Relaxed structures from a DFT study of these cases:
- a 2-atom Co cluster on α-cristobalite SiO2(101) with 4.9 NH2 per nm²
- a single Co adatom on α-cristobalite SiO2(101) with 4.9 NH2 per nm²
- a 3-atom Co cluster on α-cristobalite SiO2(101) with 4.9 NH2 per nm²
- a 4-atom Co cluster on α-cristobalite SiO2(101) with 4.9 NH2 per nm²
- a 5-atom Co cluster on α-cristobalite SiO2(101) with 4.9 NH2 per nm²
- a 6-atom Co cluster on α-cristobalite SiO2(101) with 4.9 NH2 per nm²

They can include metastable forms and reference structures, such as a clean host or a free molecule. Learned potentials proposed many of the starting structures, and made any amorphous part.

A slab (Co4H24N8O56Si32, net moment 6 μB), relaxed in rev-vdW-DF2 with the first 40 atoms held:
124
Lattice="12.8567 0 0 -2.0524 12.6918 0 0 0 27.6" pbc="T T F"
H 7.08 2.814 2
H 3.353 5.987 2
H -0.375 9.16 2
H 8.755 12.333 2
H 1.73 0.184 2.474
H 10.859 3.357 2.474
H 7.132 6.53 2.474
H 3.405 9.703 2.474
O 5.86 1.102 3.332
O 2.133 4.275 3.332
O 11.262 7.448 3.332
O 7.535 10.621 3.332
Si 6.589 2.542 3.355
Si 2.862 5.715 3.355
Si -0.866 8.888 3.355
Si 8.264 12.061 3.355
Si 2.254 0.294 3.843
O 9.267 0.518 3.774
Si 11.383 3.467 3.843
O 5.539 3.691 3.774
Si 7.656 6.64 3.843
O 1.812 6.864 3.774
Si 3.929 9.813 3.843
O 10.941 10.037 3.774
O 0 2.816 3.898
O 9.129 5.989 3.898
O 5.402 9.162 3.898
O 1.675 12.335 3.898
Si 5.232 0.017 4.345
O 2.383 1.84 4.29
Si 1.505 3.19 4.345
O 11.512 5.013 4.29
Si 10.634 6.363 4.345
O 7.785 8.186 4.29
Si 6.907 9.536 4.345
O 4.058 11.359 4.29
O 7.806 2.578 4.414
O 4.078 5.75 4.414
O 0.351 8.923 4.414
O 9.48 12.096 4.414
Si 9.101 1.718 4.857
O 10.417 2.67 4.896
Si 5.382 4.888 4.867
O 6.688 5.853 4.888
Si 1.653 8.06 4.872
O 2.962 9.022 4.892
Si 10.778 11.231 4.866
O -0.771 12.195 4.897
O 5.21 0.678 5.842
O 1.478 3.81 5.85
O 10.698 7.034 5.819
O 6.979 10.178 5.833
O 8.859 1.123 6.352
O 5.221 4.277 6.357
O 1.488 7.474 6.388
O 10.573 10.608 6.36
O 9.707 5.128 7.339
Si 10.28 6.647 7.331
O 5.808 8.328 7.309
Si 6.492 9.798 7.33
O 2.04 11.538 7.326
Si 4.771 0.333 7.375
Si 1.205 3.488 7.422
O 0.507 2.011 7.523
O 11.109 0.575 7.632
O 7.474 3.798 7.746
Si 9.597 1.167 7.792
Si 5.941 4.357 7.816
O 9.126 7.673 7.836
O -0.092 10.046 7.801
Si -1.593 10.654 7.831
O 5.39 10.884 7.806
O 3.658 6.915 7.877
Si 2.184 7.587 7.859
O 3.689 1.349 8.023
O 0.077 4.548 7.982
O 2.63 3.655 8.192
O 6.108 0.361 8.309
Si 12.556 0.87 8.324
O 6.029 5.896 8.35
O 11.579 6.787 8.293
O 9.747 2.675 8.404
Si 8.951 4.107 8.355
Si 5.179 7.277 8.385
O 2.3 9.123 8.383
O 7.757 9.856 8.351
Si 1.39 10.474 8.36
O -1.485 12.193 8.373
Si 5.278 12.134 8.847
O 8.742 0.279 8.857
O 5.137 3.454 8.866
Si -0.087 5.861 8.926
O 1.27 6.766 8.943
Si 8.985 8.923 8.88
O 10.36 9.807 8.891
Si 3.743 2.591 9.154
N 9.067 4.771 9.942
N 12.249 1.287 10.017
Co 2.585 4.642 10.015
N 5.324 7.939 9.963
N 1.392 11.131 9.957
H 11.442 1.915 10.134
H 8.804 5.756 10.058
H 5.059 8.919 10.098
H 0.747 11.914 10.105
N 4.987 11.563 10.435
N 8.689 8.31 10.453
H 12.088 0.453 10.596
H 11.308 5.134 10.602
N -0.604 5.559 10.597
H 4.356 0.67 10.697
N 4.445 1.687 10.653
Co 0.898 2.329 10.737
H 8.653 4.229 10.7
H 4.933 7.369 10.717
H 7.697 8.149 10.656
H 1.266 10.456 10.712
H 4.014 11.476 10.727
H 5.41 1.958 10.866
H -0.695 6.454 11.1
Co 2.967 2.816 11.217
H 9.144 8.766 11.241
H 5.579 11.87 11.201
Co 0.891 4.396 11.275

A slab (Co4H24N8O56Si32, net moment 8 μB), relaxed in PBEsol with the first 40 atoms held:
124
Lattice="12.8567 0 0 -2.0524 12.6918 0 0 0 27.6" pbc="T T F"
H 7.08 2.814 2
H 3.353 5.987 2
H -0.375 9.16 2
H 8.755 12.333 2
H 1.73 0.184 2.474
H 10.859 3.357 2.474
H 7.132 6.53 2.474
H 3.405 9.703 2.474
O 5.86 1.102 3.332
O 2.133 4.275 3.332
O 11.262 7.448 3.332
O 7.535 10.621 3.332
Si 6.589 2.542 3.355
Si 2.862 5.715 3.355
Si -0.866 8.888 3.355
Si 8.264 12.061 3.355
Si 2.254 0.294 3.843
O 9.267 0.518 3.774
Si 11.383 3.467 3.843
O 5.539 3.691 3.774
Si 7.656 6.64 3.843
O 1.812 6.864 3.774
Si 3.929 9.813 3.843
O 10.941 10.037 3.774
O 0 2.816 3.898
O 9.129 5.989 3.898
O 5.402 9.162 3.898
O 1.675 12.335 3.898
Si 5.232 0.017 4.345
O 2.383 1.84 4.29
Si 1.505 3.19 4.345
O 11.512 5.013 4.29
Si 10.634 6.363 4.345
O 7.785 8.186 4.29
Si 6.907 9.536 4.345
O 4.058 11.359 4.29
O 7.806 2.578 4.414
O 4.078 5.75 4.414
O 0.351 8.923 4.414
O 9.48 12.096 4.414
Si 5.379 4.893 4.849
Si 9.105 1.721 4.859
O 10.416 2.673 4.882
O 6.688 5.848 4.883
Si 1.653 8.065 4.862
O 2.96 9.02 4.88
Si 10.783 11.236 4.874
O -0.767 12.195 4.881
O 5.277 0.658 5.83
O 10.705 6.975 5.843
O 1.532 3.794 5.859
O 6.883 10.143 5.857
O 5.157 4.29 6.333
O 8.871 1.173 6.363
O 1.456 7.483 6.362
O 10.621 10.685 6.398
Si 4.693 0.344 7.302
O 0.177 2.09 7.347
Si 0.946 3.514 7.342
O 9.32 5.292 7.327
Si 10.083 6.725 7.312
O 1.958 11.567 7.296
O 5.547 8.479 7.424
Si 6.335 9.896 7.367
O 9.037 7.918 7.621
O 3.579 1.474 7.664
Si 5.767 4.444 7.826
O -0.084 4.693 7.758
O 5.316 11.072 7.821
O 10.931 0.624 7.924
Si 9.468 1.309 7.868
O 7.243 3.787 7.899
Si 2.034 7.631 7.877
Si -1.703 10.82 7.934
O 3.497 6.952 8.01
O -0.206 10.224 8.107
O 9.647 2.862 8.344
O 5.911 5.988 8.271
O 2.171 9.176 8.341
O 5.879 0.479 8.395
Si 12.418 1.046 8.438
Si 8.732 4.2 8.378
O 11.257 6.758 8.437
O 7.575 9.928 8.412
Si 1.344 10.578 8.439
O 2.14 3.534 8.455
Si 5.02 7.337 8.458
O -1.635 12.358 8.451
Si 3.456 2.647 8.772
O 4.764 3.613 8.798
Si -0.291 5.883 8.846
Si 8.857 9.013 8.819
O 8.482 0.543 8.887
O 1.01 6.854 8.873
O 10.18 9.958 8.915
Si 5.108 12.29 8.886
N 12.518 1.762 9.988
N 8.788 4.859 10.01
N 1.533 11.348 9.964
H 12.043 2.664 10.095
H 8.68 5.895 10.053
N 5.274 7.816 10.08
N 8.579 8.184 10.294
H 2.516 11.362 10.29
H 3.512 0.935 10.364
N 3.46 1.971 10.382
H 9.706 4.64 10.433
N -0.629 5.19 10.387
H 4.723 8.599 10.435
N 4.692 11.713 10.448
H 7.577 8.065 10.506
H 0.934 11.002 10.715
H 12.293 1.168 10.786
H 0.153 4.683 10.811
H 5.271 7.036 10.756
H 2.646 2.226 10.948
H 5.386 11.103 10.889
Co 5.178 2.868 11.094
H 11.86 5.847 11.078
H 9.082 8.488 11.125
H 4.509 12.515 11.085
Co 7.353 4.06 11.155
Co 6.866 2.282 12.24
Co 5.652 4.499 12.375

A slab (Co4H24N8O56Si32, net moment 8 μB), relaxed in rev-vdW-DF2 with the first 40 atoms held:
124
Lattice="12.8567 0 0 -2.0524 12.6918 0 0 0 27.6" pbc="T T F"
H 7.08 2.814 2
H 3.353 5.987 2
H -0.375 9.16 2
H 8.755 12.333 2
H 1.73 0.184 2.474
H 10.859 3.357 2.474
H 7.132 6.53 2.474
H 3.405 9.703 2.474
O 5.86 1.102 3.332
O 2.133 4.275 3.332
O 11.262 7.448 3.332
O 7.535 10.621 3.332
Si 6.589 2.542 3.355
Si 2.862 5.715 3.355
Si -0.866 8.888 3.355
Si 8.264 12.061 3.355
Si 2.254 0.294 3.843
O 9.267 0.518 3.774
Si 11.383 3.467 3.843
O 5.539 3.691 3.774
Si 7.656 6.64 3.843
O 1.812 6.864 3.774
Si 3.929 9.813 3.843
O 10.941 10.037 3.774
O 0 2.816 3.898
O 9.129 5.989 3.898
O 5.402 9.162 3.898
O 1.675 12.335 3.898
Si 5.232 0.017 4.345
O 2.383 1.84 4.29
Si 1.505 3.19 4.345
O 11.512 5.013 4.29
Si 10.634 6.363 4.345
O 7.785 8.186 4.29
Si 6.907 9.536 4.345
O 4.058 11.359 4.29
O 7.806 2.578 4.414
O 4.078 5.75 4.414
O 0.351 8.923 4.414
O 9.48 12.096 4.414
Si 9.103 1.718 4.865
O 10.417 2.673 4.892
Si 5.378 4.891 4.855
O 6.69 5.848 4.893
Si 1.651 8.061 4.866
O 2.962 9.019 4.891
Si 10.782 11.233 4.877
O -0.766 12.195 4.892
O 5.275 0.662 5.834
O 10.696 6.989 5.843
O 1.533 3.807 5.858
O 6.897 10.156 5.855
O 5.153 4.275 6.335
O 8.862 1.146 6.362
O 1.435 7.458 6.358
O 10.606 10.655 6.392
Si 4.698 0.342 7.313
O 0.188 2.08 7.336
Si 0.942 3.518 7.341
O 9.339 5.275 7.322
Si 10.081 6.725 7.316
O 1.972 11.556 7.304
O 5.564 8.458 7.394
Si 6.335 9.889 7.359
O 3.575 1.465 7.69
O 9.015 7.899 7.652
Si 5.779 4.424 7.826
O -0.106 4.684 7.763
O 5.297 11.057 7.804
O 10.953 0.58 7.892
Si 9.486 1.269 7.86
O 7.255 3.751 7.889
Si 2.05 7.596 7.862
Si -1.684 10.788 7.918
O 3.514 6.901 7.95
O -0.191 10.163 8.059
O 9.673 2.829 8.327
O 5.945 5.972 8.273
O 2.213 9.147 8.314
O 5.886 0.475 8.411
Si 12.441 1.011 8.414
Si 8.751 4.166 8.361
O 11.262 6.77 8.44
Si 5.027 7.314 8.427
O 7.567 9.93 8.423
Si 1.355 10.535 8.421
O -1.586 12.334 8.416
O 2.137 3.545 8.459
Si 3.454 2.655 8.787
O 4.77 3.612 8.807
Si 8.853 9.018 8.839
O 8.503 0.508 8.892
Si -0.291 5.882 8.855
O 1.032 6.832 8.878
O 10.192 9.95 8.916
Si 5.113 12.268 8.889
N 12.522 1.705 9.98
N 8.794 4.806 10.005
N 1.489 11.278 9.968
H 12.012 2.581 10.114
H 8.665 5.834 10.057
N 5.22 7.821 10.052
N 8.599 8.227 10.339
H 2.453 11.299 10.335
H 3.46 0.955 10.404
N 3.43 1.987 10.408
H 9.711 4.604 10.434
N -0.634 5.193 10.4
H 4.641 8.594 10.384
N 4.717 11.654 10.444
H 7.615 8.093 10.595
H 5.222 7.058 10.743
H 0.861 10.927 10.691
H 12.334 1.086 10.768
H 0.135 4.667 10.821
H 5.407 11.021 10.856
H 2.619 2.265 10.967
H 11.87 5.851 11.098
H 9.141 8.523 11.148
H 4.541 12.421 11.117
Co 5.168 2.834 11.204
Co 7.376 4.001 11.212
Co 6.878 2.229 12.343
Co 5.673 4.514 12.439

A slab (Co5H24N8O56Si32, net moment 11 μB), relaxed in r2SCAN+rVV10 with the first 40 atoms held:
125
Lattice="12.8567 0 0 -2.0524 12.6918 0 0 0 27.6" pbc="T T F"
H 7.08 2.814 2
H 3.353 5.987 2
H -0.375 9.16 2
H 8.755 12.333 2
H 1.73 0.184 2.474
H 10.859 3.357 2.474
H 7.132 6.53 2.474
H 3.405 9.703 2.474
O 5.86 1.102 3.332
O 2.133 4.275 3.332
O 11.262 7.448 3.332
O 7.535 10.621 3.332
Si 6.589 2.542 3.355
Si 2.862 5.715 3.355
Si -0.866 8.888 3.355
Si 8.264 12.061 3.355
Si 2.254 0.294 3.843
O 9.267 0.518 3.774
Si 11.383 3.467 3.843
O 5.539 3.691 3.774
Si 7.656 6.64 3.843
O 1.812 6.864 3.774
Si 3.929 9.813 3.843
O 10.941 10.037 3.774
O 0 2.816 3.898
O 9.129 5.989 3.898
O 5.402 9.162 3.898
O 1.675 12.335 3.898
Si 5.232 0.017 4.345
O 2.383 1.84 4.29
Si 1.505 3.19 4.345
O 11.512 5.013 4.29
Si 10.634 6.363 4.345
O 7.785 8.186 4.29
Si 6.907 9.536 4.345
O 4.058 11.359 4.29
O 7.806 2.578 4.414
O 4.078 5.75 4.414
O 0.351 8.923 4.414
O 9.48 12.096 4.414
Si 5.373 4.893 4.845
Si 1.649 8.069 4.837
Si 10.778 11.238 4.847
Si 9.106 1.719 4.857
O 10.408 2.675 4.865
O 6.68 5.845 4.866
O 2.956 9.019 4.866
O -0.774 12.19 4.864
O 5.229 0.634 5.841
O 1.561 3.823 5.826
O 10.666 6.969 5.848
O 6.96 10.155 5.834
O 5.143 4.32 6.332
O 1.428 7.484 6.318
O 10.57 10.648 6.333
O 8.936 1.151 6.363
Si 4.667 0.376 7.334
O 0.283 2.063 7.281
Si 0.979 3.52 7.294
O 9.295 5.278 7.31
Si 10.075 6.691 7.322
O 5.603 8.47 7.312
Si 6.357 9.903 7.304
O 1.835 11.652 7.359
O 5.317 11.083 7.649
O -0.108 4.666 7.652
O 9.06 7.874 7.734
O 3.65 1.55 7.771
Si 5.747 4.454 7.824
Si 2.029 7.636 7.806
Si -1.691 10.797 7.83
Si 9.489 1.297 7.88
O 7.213 3.789 7.872
O 3.504 6.982 7.861
O -0.226 10.128 7.922
O 10.977 0.69 8.025
O 5.905 6.014 8.26
Si 5.006 7.351 8.315
O 2.174 9.176 8.264
O -1.553 12.346 8.266
O 5.894 0.396 8.386
Si 12.518 1.04 8.379
O 9.569 2.841 8.355
O 2.157 3.62 8.393
Si 8.7 4.205 8.373
O 11.267 6.688 8.427
O 7.545 9.927 8.404
Si 1.282 10.526 8.386
Si -0.256 5.84 8.748
O 4.763 3.693 8.84
O 1.017 6.832 8.771
Si 8.852 9.062 8.815
O 10.154 10.026 8.83
Si 5.137 12.212 8.808
O 8.507 0.464 8.863
Si 3.448 2.746 8.853
N -0.208 1.778 9.917
N 8.795 4.89 9.929
N 5.033 7.93 9.965
N 1.458 11.083 9.988
H 8.311 5.769 10.073
H 4.833 8.931 10.057
H 0.741 1.811 10.289
H -0.32 4.093 10.285
N -0.265 5.115 10.33
N 8.527 8.366 10.347
N 4.894 11.466 10.319
H 0.925 11.901 10.259
N 3.081 2.102 10.389
H 5.95 7.78 10.388
H 12.025 1.441 10.638
H 3.927 11.346 10.599
H 8.632 4.284 10.72
H 1.395 10.375 10.712
H 3.787 1.501 10.797
H 9.289 7.837 10.754
H 11.852 5.427 10.951
H 2.844 2.825 11.076
Co 3.625 6.96 11.136
H 8.179 9.003 11.051
H 5.462 11.743 11.104
Co 1.502 5.701 11.237
Co 3.346 5.124 12.406
Co 1.999 7.423 12.627
Co 1.398 5.414 13.53

A slab (Co5H24N8O56Si32, net moment 11 μB), relaxed in r2SCAN+rVV10 with the first 40 atoms held:
125
Lattice="12.8567 0 0 -2.0524 12.6918 0 0 0 27.6" pbc="T T F"
H 7.08 2.814 2
H 3.353 5.987 2
H -0.375 9.16 2
H 8.755 12.333 2
H 1.73 0.184 2.474
H 10.859 3.357 2.474
H 7.132 6.53 2.474
H 3.405 9.703 2.474
O 5.86 1.102 3.332
O 2.133 4.275 3.332
O 11.262 7.448 3.332
O 7.535 10.621 3.332
Si 6.589 2.542 3.355
Si 2.862 5.715 3.355
Si -0.866 8.888 3.355
Si 8.264 12.061 3.355
Si 2.254 0.294 3.843
O 9.267 0.518 3.774
Si 11.383 3.467 3.843
O 5.539 3.691 3.774
Si 7.656 6.64 3.843
O 1.812 6.864 3.774
Si 3.929 9.813 3.843
O 10.941 10.037 3.774
O 0 2.816 3.898
O 9.129 5.989 3.898
O 5.402 9.162 3.898
O 1.675 12.335 3.898
Si 5.232 0.017 4.345
O 2.383 1.84 4.29
Si 1.505 3.19 4.345
O 11.512 5.013 4.29
Si 10.634 6.363 4.345
O 7.785 8.186 4.29
Si 6.907 9.536 4.345
O 4.058 11.359 4.29
O 7.806 2.578 4.414
O 4.078 5.75 4.414
O 0.351 8.923 4.414
O 9.48 12.096 4.414
Si 9.107 1.724 4.837
Si 5.376 4.891 4.849
Si 10.778 11.239 4.838
O 10.409 2.675 4.863
O 6.678 5.847 4.864
Si 1.648 8.065 4.85
O 2.954 9.017 4.865
O -0.774 12.191 4.863
O 5.284 0.619 5.849
O 1.558 3.822 5.826
O 10.635 6.995 5.836
O 6.909 10.159 5.837
O 8.921 1.132 6.322
O 5.188 4.298 6.339
O 1.449 7.484 6.344
O 10.562 10.636 6.313
Si 4.788 0.274 7.346
O 0.392 2 7.293
Si 1.046 3.476 7.313
O 9.404 5.209 7.292
Si 10.149 6.641 7.335
O 5.729 8.352 7.332
Si 6.446 9.798 7.336
O 2.068 11.5 7.338
O -0.091 10.086 7.684
O 11.078 0.632 7.781
Si 9.597 1.258 7.781
O 3.706 1.373 7.818
Si 5.821 4.367 7.824
O -0.051 4.57 7.754
O 3.582 6.92 7.811
Si 2.091 7.543 7.826
Si -1.573 10.712 7.755
O 7.306 3.736 7.852
O 9.084 7.721 7.892
O 5.386 10.895 7.88
O -1.443 12.255 8.235
Si 12.582 0.911 8.297
O 9.71 2.785 8.286
O 2.29 3.552 8.344
Si 8.809 4.127 8.336
O 5.937 5.902 8.343
O 11.407 6.661 8.342
Si 5.074 7.27 8.343
O 7.718 9.865 8.318
Si 1.353 10.443 8.338
O 6.022 0.344 8.399
O 2.21 9.064 8.383
O 8.623 0.447 8.778
Si 3.523 2.623 8.832
O 4.867 3.535 8.828
Si -0.185 5.779 8.834
O 1.165 6.679 8.83
Si 8.999 9.041 8.834
O 10.394 9.83 8.763
Si 5.268 12.185 8.839
N -0.226 1.508 9.933
N 8.942 4.741 9.924
N 5.133 7.898 9.937
N 1.29 11.097 9.911
H 0.628 11.855 10.04
H 12.22 2.432 10.066
H 8.414 5.575 10.143
H 4.462 8.629 10.134
H 0.737 1.555 10.28
N 3.106 1.993 10.36
N -0.434 5.16 10.394
N 8.738 8.692 10.519
N 5.262 11.707 10.502
H 3.66 1.23 10.726
H 8.852 4.074 10.68
H 11.461 5.021 10.678
H 5.087 7.217 10.683
H 7.791 8.384 10.732
H 1.138 10.441 10.666
H 5.161 10.721 10.702
H 9.412 8.068 10.956
Co 7.348 12.07 11.012
Co 11.686 0.118 11.098
H 2.889 2.637 11.107
H 4.669 12.225 11.142
H 0.125 5.492 11.164
Co 8.976 10.558 11.433
Co 10.653 11.517 12.696
Co 8.456 12.309 13.043

A slab (Co5H24N8O56Si32, net moment 11 μB), relaxed in r2SCAN+rVV10 with the first 40 atoms held:
125
Lattice="12.8567 0 0 -2.0524 12.6918 0 0 0 27.6" pbc="T T F"
H 7.08 2.814 2
H 3.353 5.987 2
H -0.375 9.16 2
H 8.755 12.333 2
H 1.73 0.184 2.474
H 10.859 3.357 2.474
H 7.132 6.53 2.474
H 3.405 9.703 2.474
O 5.86 1.102 3.332
O 2.133 4.275 3.332
O 11.262 7.448 3.332
O 7.535 10.621 3.332
Si 6.589 2.542 3.355
Si 2.862 5.715 3.355
Si -0.866 8.888 3.355
Si 8.264 12.061 3.355
Si 2.254 0.294 3.843
O 9.267 0.518 3.774
Si 11.383 3.467 3.843
O 5.539 3.691 3.774
Si 7.656 6.64 3.843
O 1.812 6.864 3.774
Si 3.929 9.813 3.843
O 10.941 10.037 3.774
O 0 2.816 3.898
O 9.129 5.989 3.898
O 5.402 9.162 3.898
O 1.675 12.335 3.898
Si 5.232 0.017 4.345
O 2.383 1.84 4.29
Si 1.505 3.19 4.345
O 11.512 5.013 4.29
Si 10.634 6.363 4.345
O 7.785 8.186 4.29
Si 6.907 9.536 4.345
O 4.058 11.359 4.29
O 7.806 2.578 4.414
O 4.078 5.75 4.414
O 0.351 8.923 4.414
O 9.48 12.096 4.414
Si 5.376 4.896 4.835
Si 1.65 8.069 4.839
Si 10.778 11.237 4.849
Si 9.106 1.717 4.858
O 10.408 2.675 4.863
O 6.68 5.846 4.864
O 2.955 9.019 4.865
O -0.775 12.191 4.863
O 5.24 0.641 5.837
O 1.538 3.812 5.84
O 10.672 6.99 5.835
O 6.941 10.15 5.835
O 5.138 4.298 6.307
O 1.443 7.479 6.324
O 10.574 10.648 6.337
O 8.95 1.135 6.358
Si 4.701 0.325 7.324
O 0.278 2.041 7.313
Si 1.005 3.481 7.321
O 9.426 5.233 7.314
Si 10.13 6.681 7.321
Si 6.397 9.879 7.328
O 1.893 11.59 7.31
O 5.694 8.424 7.373
O 7.31 3.769 7.717
O 5.336 11.027 7.712
O 3.636 1.443 7.803
Si 5.835 4.405 7.756
O -0.044 4.619 7.791
O 3.56 6.976 7.821
Si 2.086 7.621 7.796
O 9.072 7.812 7.766
Si -1.672 10.76 7.831
Si 9.522 1.258 7.871
O -0.195 10.108 7.885
O 10.998 0.611 8.001
O 5.966 5.952 8.221
O 9.633 2.798 8.35
Si 8.762 4.161 8.334
Si 5.06 7.282 8.331
O 2.216 9.154 8.28
Si 1.313 10.496 8.35
O -1.545 12.301 8.311
O 5.922 0.362 8.377
Si 12.522 0.997 8.391
O 2.212 3.494 8.398
O 11.357 6.73 8.38
O 7.63 9.951 8.373
Si 3.556 2.706 8.821
O 4.917 3.547 8.757
Si -0.201 5.87 8.797
O 1.095 6.835 8.801
Si 8.881 9.026 8.823
O 10.214 9.953 8.839
Si 5.166 12.194 8.834
O 8.536 0.443 8.86
N -0.227 1.732 9.921
N 8.73 4.821 9.903
N 1.463 11.088 9.946
H 8.073 5.58 10.05
N 5.07 7.787 9.999
H 0.481 2.418 10.143
H 4.66 8.706 10.166
H 0.91 11.901 10.184
N 8.486 8.346 10.337
N -0.246 5.292 10.427
H 6.023 7.817 10.368
N 4.921 11.528 10.376
N 3.454 2.224 10.496
H -0.642 4.364 10.536
H 8.615 4.168 10.667
H 9.089 7.616 10.693
H 1.378 10.402 10.686
H 3.96 11.392 10.662
H 12.268 1.297 10.755
H 2.615 1.727 10.776
H 4.267 1.697 10.811
Co 1.839 5.493 10.97
H -0.703 5.895 11.104
Co 4.1 6.344 11.108
H 8.247 8.974 11.092
H 5.493 11.822 11.15
Co 3.545 4.074 11.458
Co 5.14 5.136 12.762
Co 2.883 5.821 13.011

A slab (Co5H24N8O56Si32, net moment 11 μB), relaxed in r2SCAN+rVV10 with the first 40 atoms held:
125
Lattice="12.8567 0 0 -2.0524 12.6918 0 0 0 27.6" pbc="T T F"
H 7.08 2.814 2
H 3.353 5.987 2
H -0.375 9.16 2
H 8.755 12.333 2
H 1.73 0.184 2.474
H 10.859 3.357 2.474
H 7.132 6.53 2.474
H 3.405 9.703 2.474
O 5.86 1.102 3.332
O 2.133 4.275 3.332
O 11.262 7.448 3.332
O 7.535 10.621 3.332
Si 6.589 2.542 3.355
Si 2.862 5.715 3.355
Si -0.866 8.888 3.355
Si 8.264 12.061 3.355
Si 2.254 0.294 3.843
O 9.267 0.518 3.774
Si 11.383 3.467 3.843
O 5.539 3.691 3.774
Si 7.656 6.64 3.843
O 1.812 6.864 3.774
Si 3.929 9.813 3.843
O 10.941 10.037 3.774
O 0 2.816 3.898
O 9.129 5.989 3.898
O 5.402 9.162 3.898
O 1.675 12.335 3.898
Si 5.232 0.017 4.345
O 2.383 1.84 4.29
Si 1.505 3.19 4.345
O 11.512 5.013 4.29
Si 10.634 6.363 4.345
O 7.785 8.186 4.29
Si 6.907 9.536 4.345
O 4.058 11.359 4.29
O 7.806 2.578 4.414
O 4.078 5.75 4.414
O 0.351 8.923 4.414
O 9.48 12.096 4.414
Si 5.377 4.894 4.839
Si 1.653 8.068 4.837
Si 9.103 1.719 4.852
O 10.409 2.672 4.868
O 6.681 5.848 4.866
O 2.954 9.024 4.864
Si 10.78 11.238 4.851
O -0.775 12.196 4.865
O 5.213 0.641 5.845
O 1.499 3.831 5.826
O 10.684 6.979 5.843
O 6.968 10.151 5.834
O 8.898 1.14 6.346
O 5.174 4.29 6.319
O 1.468 7.447 6.306
O 10.603 10.649 6.343
O 0.322 2.019 7.316
Si 1.016 3.477 7.321
O 9.47 5.191 7.307
Si 10.157 6.65 7.332
O 5.723 8.385 7.319
Si 6.42 9.842 7.317
Si 4.735 0.317 7.359
O 1.931 11.583 7.357
O 5.349 10.976 7.712
O 11.03 0.59 7.814
Si 9.541 1.214 7.828
O 7.346 3.744 7.75
Si 5.874 4.394 7.77
O -0.066 4.559 7.847
O 3.603 6.937 7.801
Si 2.121 7.578 7.777
O 9.087 7.765 7.791
Si -1.628 10.732 7.834
O 3.687 1.421 7.918
O -0.149 10.097 7.887
O 6.004 5.937 8.244
O 2.263 9.118 8.225
Si 12.525 0.945 8.339
O 2.291 3.565 8.299
Si 8.814 4.125 8.336
Si 5.095 7.27 8.313
O -1.519 12.271 8.343
O 6.004 0.357 8.355
O 9.665 2.743 8.364
O 11.366 6.696 8.411
O 7.641 9.895 8.379
Si 1.365 10.455 8.376
O 1.12 6.776 8.742
O 8.611 0.368 8.846
Si 3.568 2.75 8.837
O 4.955 3.561 8.794
Si -0.182 5.844 8.822
Si 8.911 8.998 8.83
O 10.248 9.913 8.822
Si 5.213 12.15 8.829
N 12.583 1.593 9.927
N 8.845 4.802 9.899
H 8.381 5.697 10.014
N 5.157 7.822 9.969
N 1.55 10.961 9.99
H 11.891 2.308 10.119
H 4.908 8.805 10.1
H 0.997 11.734 10.33
H 6.093 7.699 10.358
N 8.547 8.366 10.378
N 4.977 11.474 10.368
N 3.264 2.522 10.535
N -0.284 5.351 10.489
H 4.02 11.269 10.635
H 12.557 0.919 10.681
H 2.342 2.147 10.746
H 8.599 4.206 10.677
H -0.126 4.361 10.653
H 1.567 10.212 10.683
H 9.29 7.865 10.849
H 11.73 5.624 10.985
H 8.144 9.02 11.037
H 3.963 2.002 11.057
Co 3.788 6.791 11.108
H 5.505 11.814 11.155
Co 3.217 4.512 11.301
Co 1.484 6.086 11.319
Co 2.19 7.881 12.52
Co 2.979 5.828 13.157
